Computed values

Q: What does SOGGA give for PdNiInSn [#99] (-3.6% axial strain in the [001] direction)?
A: The density of states within about 0.2 eV of the Fermi level is 0.366 states/eV per atom, the mean Fermi velocity is 6.670 10⁵ m/s, the energy relative to the unstrained cell is 12.63 meV/atom and the uniaxial stress, positive in tension is -6.823 GPa.

Q: What does DFT (PBEsol) give for Rh₂CoNiAl₄ [#123]?
A: The density of states within about 0.2 eV of the Fermi level is 0.410 states/eV per atom.

Q: What does r2SCAN meta-GGA give for CaPt₂GaSi [#129]?
A: The density of states within about 0.2 eV of the Fermi level is 0.521 states/eV per atom.

Q: What does HSE06 hybrid DFT give for CdHgZnTe₃ [#107] (P = 1 GPa)?
A: The density of states within about 0.2 eV of the Fermi level is 0.317 states/eV per atom.

Q: What does r2SCAN+SOC give for TiGaO₃ [#161]?
A: The density of states within about 0.2 eV of the Fermi level is 0.609 states/eV per atom, the largest spin moment on one atom is 0.892 μB and the largest orbital moment on one atom, in size is 0.032 μB.

Task: estimate the WC result for Sr₂Au₆Ge [#225] (lattice fixed to that of Sr₂Au₆Sn).
Answer: density of states within about 0.2 eV of the Fermi level 0.331 states/eV per atom

Q: What does r2SCAN meta-GGA give for Nb₈Cr [#139]?
A: The density of states within about 0.2 eV of the Fermi level is 1.294 states/eV per atom.

Q: What does rVV10 give for TiVS3Se [Pm]?
A: The density of states within about 0.2 eV of the Fermi level is 0.503 states/eV per atom, the spin polarisation near the Fermi level is 67.96 %, the shear modulus (Hill average) is 25.50 GPa, the Young's modulus (Hill average) is 63.35 GPa, the largest spin moment on one atom is 0.973 μB and the Poisson's ratio (Hill average) is 0.242.

Q: What does DFT (PBEsol) give for La₂Ir₃RhGe₄ [#115] (P = 5 GPa) (remark: doubtful: the k-mesh, or the interpolation on it, may be too coarse)?
A: The density of states within about 0.2 eV of the Fermi level is 0.561 states/eV per atom.

Q: What does DFT (PBEsol) give for Y₂AgCd [#123] (under biaxial strain of +2.4% in the (001) plane)?
A: The density of states within about 0.2 eV of the Fermi level is 0.948 states/eV per atom, the mean Fermi velocity is 2.949 10⁵ m/s and the mean in-plane stress, positive in tension is 1.865 GPa.

Q: What does BEEF-vdW give for Hf₃ZrP₄ [#156]?
A: The density of states within about 0.2 eV of the Fermi level is 0.275 states/eV per atom.

Task: estimate the DFT-LDA result for VMo₅Sn₂ [#115].
Answer: density of states within about 0.2 eV of the Fermi level 0.592 states/eV per atom